## amorphous InGaZnO4 quenched at 270 K/ps, H atom (neighbours In at 1.90 Å (which has 5 O), In at 1.93 Å (4 O); nearest O at 2.42 and 2.45 Å) at interstitial H (charge -1; as H on metal; nearest metals In at 1.9 Å, In at 1.9 Å, Zn at 2.9 Å, Ga at 3.1 Å and Zn at 3.7 Å)
LAK on r2SCAN geometries results
remark: such values missed their lab check, which had only other elements; a learned potential made the glass; usually not the lowest form at this charge
²H quadrupole coupling C_Q (eQV_zz/h): 0.051 MHz
electric-field-gradient (EFG) asymmetry η: 0.35